DFT results

Formula & Space group & Functional & Imaginary dielectric function ε$_{2}$ (interband only) at 3 eV & Imaginary dielectric function ε$_{2}$ (interband only) at 5 eV \\
\hline
Y$_{5}$Te$_{5}$S$_{2}$ & C2/m & r2SCAN+rVV10 & 6.5 & 9.7 \\